DFT results

Compound  System  Functional  Result
transition state for H diffusion into W(100)  1.2 H atoms/nm², between its most stable site up to 2.15 Å deep and that 2.15 to 4.3 Å deep  rev-vdW-DF2  lower frequency of the two H modes orthogonal to the reaction coordinate in a rigid host 1281 1/cm; ν⊥(H) (higher of two modes perpendicular to the path, fixed host) 1840 1/cm
hydrogen atom adsorbed on the Al/Ru termination of RuAl(110)  1.3 H atoms/nm², most stable site  rev-vdW-DF2  H vibrational frequency (lowest of three modes, frozen lattice) 411 1/cm; H vibrational frequency (second highest of three modes, frozen lattice) 1071 1/cm; highest of the three vibrational frequencies of H (host atoms fixed) 1151 1/cm